Computed values

InGaAs2 (Cmmm) by mBEEF (remark: doubtful: it includes the strain energy of another functional's geometry) => formation energy from the elements 0.23 eV per atom
LiNbPt2 (P4/mmm) by LAK (remark: doubtful) => ⟨vF⟩ 5.653 10⁵ m/s